WReSeTe3 (P3m1) by DFT (LDA) => density of states within about 0.4 eV of the Fermi level 0.573 states/eV per atom
C2Cl4N3As (Cmcm), using the C2Cl4N3P cell parameters by rVV10 => calculated smallest direct gap 2.371 eV